Compound; Case; Theory; Remark; Electron barrier (interface that the polarization points away from) [eV]; Electron barrier (interface that the polarization points toward) [eV]; Hole barrier (interface that the polarization points away from) [eV]; Hole barrier (interface that the polarization points toward) [eV]
shorted capacitor of polar (Pca21) Hf0.5Zr0.5O2 (001) on Ti-ended TiN(111) and under W(110); 8 cation planes thick, ordered alloy, rock-salt TiN and bcc W strained to fit the film, abrupt single-domain model, polarization counted from cubic fluorite, polarized toward the top interface; TASK on r2SCAN+rVV10 geometries; the same calculation in HSE06 missed its lab check; 1.38; 2.25; 3.98; 3.12